First-principles data

crystal, system, functional, remark, ⁶⁷Zn quadrupole coupling C_Q (eQV_zz/h) [MHz]
amorphous InGaZnO4, "Zn atom (bonded to 5 O; 3.53 Å from the defect) at an O vacancy holding one H (charge -1; as H on metal; the missing O was bonded to 3 In and 1 Ga; nearest metals Ga at 1.5 Å, Zn at 1.9 Å, Ga at 2.2 Å, Zn at 3.2 Å and Ga at 3.3 Å)", LAK on r²SCAN geometries, "such values missed their lab check; a learned potential made the glass; metals trap two of the electrons, and in HSE06 such forms are almost never as stable as charge +1", 28.9